DFT results

Compound & Symmetry & System & Method & Result & measured \\
\hline
vanadium(IV) oxide(B) & C2/m & (010) surface & r2SCAN & work function φ 4.97 eV & VO2 (P21/c): work function 4.81 eV \\
RbNaNb2Se4 & R3m & - & TASK & computed bandgap energy 1.02 eV & - \\
MoSiP3 & P-3m1 & - & rev-vdW-DF2 & volume 17.9 A^3/atom & - \\
MgAlSiP3 & Cc & - & r2SCAN & E_form -0.58 eV atom⁻¹ & - \\
Zn5Ga20O2N22 & Imm2 & - & r2SCAN & volume 12.5 A^3/atom & - \\
ordered In0.2Al0.8As & P21 & - & r2SCAN+rVV10 & E_form -0.55 eV atom⁻¹ & - \\
Pt2ThSe4 & P42/mmc & - & r2SCAN & E_form -1.08 eV atom⁻¹ & - \\
Sc4AsSe3 & P63/mmc & (10-11) surface & r2SCAN & surface energy γ 0.95 J/m^2 & - \\
ordered Cd0.5Zn0.5O & P3m1 & - & r2SCAN & volume 13.9 A^3/atom & - \\
CsZnInAs2 & P42/mmc & - & HSE06+D3 & computed bandgap energy 0.71 eV & - \\
NbOsSb & F-43m & - & r2SCAN & shear elastic modulus 80 GPa; Young's modulus 210 GPa & - \\
Ge2As2S7 & Pna21 & - & r2SCAN & shear elastic modulus 6 GPa; Young's modulus 13 GPa & - \\